First-principles data

Calculations on Mn6N (space group No. 162) (+1.6% (0001) biaxial strain, out-of-plane dimension fixed) with HSE06 (remark: without LO-TO splitting) yield a highest-frequency Γ mode without LO–TO splitting of 624 1/cm.
With PET-MAD-S 1.6 (machine-learned potential), we obtain for Zr2InS (space group No. 160) (remark: doubtful: it relaxed to a cell whose proportions differ from the given one's by over 8%) an average volume per atom of 21 Å³/atom.
With PBEsol+DMFT, we obtain for marcasite-type ruthenium diarsenide (space group No. 58) a largest long-lived d-shell local moment in the paramagnetic state of 0.000 Bohr magnetons and a max. d-shell μ_inst of 1.423 Bohr magnetons.
Calculations on AgC2Se2O6F6 (space group P-1) with r²SCAN+D3(BJ) yield an average volume per atom of 15 Å³/atom.
With HSEsol, we obtain for Ta3W2Ru (space group No. 123) (remark: without LO-TO splitting) a highest-frequency Γ mode without LO–TO splitting of 232 1/cm.
Calculations on lithium tetraselenophosphate (space group No. 121) with TM yield a calculated electronic band gap of 2.1 eV.
Calculations on NbNiSi (space group No. 129) with LDA yield an enthalpy of formation of -0.8 eV/atom.
With r²SCAN+rVV10, we obtain for HfZrTiTe6 (space group No. 149) (remark: doubtful: it includes the strain energy of another functional's geometry) an enthalpy of formation of -0.9 eV/atom.
Calculations on MgZn7S5Se3 (space group No. 156) with PBEsol yield a minimum optical phonon frequency ω_min at the Γ point (imaginary modes negative) of 26.98 1/cm, a direction-averaged optical dielectric constant of 6.251, an average κL at 300 K of 11.19 W/m-K, a κL perpendicular to c at 300 K of 12.57 W/m-K, a κph ∥ c at 300 K of 8.437 W/m-K and an average κL at 300 K (isotopically pure) of 11.69 W/m-K.
With OFR2, we obtain for Ta4AuC2S (space group No. 187) a calculated electronic band gap of 0.0 eV.
With r²SCAN, we obtain for Zr3PtCu2Al3 (space group No. 189) an average volume per atom of 17 Å³/atom.
With WC, we obtain for Al2AsSb (space group No. 156) (-1.2% isotropic strain within the (10-10) plane) a calculated electronic band gap of 0.2 eV.
Calculations on molybdenum tetraboride (space group No. 194) with r²SCAN yield an enthalpy of formation of -0.3 eV/atom.
With WC, we obtain for RbNaCa2P2 (space group No. 99) a calculated electronic band gap of 1.1 eV.
With PET-OMAD-S+D3(BJ) (machine-learned potential), we obtain for Zn2Cd3SSe4 (space group Imm2) (+1.5% biaxial strain in the (001) plane) a minimum optical phonon frequency ω_min at the Γ point (imaginary modes negative) of 36.26 1/cm.
With PBEsol+DMFT, we obtain for HfFeIrIn (space group No. 216) (-2.4% isotropic strain within the (110) plane) a calculated electronic band gap of 0.0 eV.